DFT results

crystal  space group  system  theory  result
SnIn7Pt4Rh2  No. 6  uniaxial strain ∥ [100]: +1.6%, transverse dimensions constant  r²SCAN  mean distance to the nearest neighbour 2.709 Å; shortest distance from Rh to its first shell of neighbours 2.736 Å; longest distance from Rh to its first shell of neighbours 2.784 Å
PtIrFe6Ti8  No. 139  -3% (110) biaxial strain, out-of-plane dimension fixed  r²SCAN  mean distance to the nearest neighbour 2.506 Å; shortest distance from Fe to its first shell of neighbours 2.475 Å; longest distance from Fe to its first shell of neighbours 2.521 Å